Calculated properties

At the RPBE//r2SCAN+rVV10 level, the reaction O-Ge(OMe)3* + Sb(SiMe3)3 → O-Ge(OMe)2(Sb(SiMe3)2)* + SiMe3(OMe) (ligand swap with a co-reactant; following O-H* + Ge(OMe)4 → O-Ge(OMe)3* + MeOH; the grafted Ge is bonded to one O of the surface) on α-cristobalite SiO$_{2}$(101) terminated by 4.9 non-geminal single silanol groups per nm² (in-plane supercell area 1.63 nm²) (remark: not checked against measurements) shows an energy of adsorption before reaction, with negative values for bound states of 0.62 eV, a reaction energy ΔE, separated reactants → separated products of -0.73 eV, a reaction energy for the lowest-energy site found, between separated reactants and separated products of -0.75 eV, a ΔE$_{rxn}$ from the separated reactants to the adsorbed products, prior to desorption of -0.59 eV and a desorption energy of the gaseous product of -0.14 eV.

At the rev-vdW-DF2//r2SCAN+rVV10 level, the etch step (*Si)2(*SiI)SiI + H2O(g) → (*Si)2(*SiI)Si(OH) + HI(g) (H2O replacing I) on iodine-passivated Si(100)-2×1 surface with one iodine atom on each dimer atom (A$_{cell}$ = 1.18 nm²) (remark: not checked against measurements; includes the strain of a crowded layer) shows an energy change on adsorption of the intact reactant (negative if bound) of -0.16 eV, an overall reaction energy (isolated reactants to isolated products) of 0.05 eV, a ΔE (separated reactants → adsorbed products) of -0.27 eV and a desorption energy of the gas-phase product of 0.33 eV.